Simulation summary

Au1 P1 Sr1 [P-6m2]; HSE06; average DOS within approximately ±0.2 eV of the Fermi level: 0.095 states/eV per atom